CdI2-type FeBr2 (P-3m1), sheet, 2 layers
functional: DFT (LDA)
N(E) within ~0.2 eV of EF: 1.265 states/eV per atom
spin polarization near EF: -100 %
largest atomic spin magnetic moment: 3.328 μ_B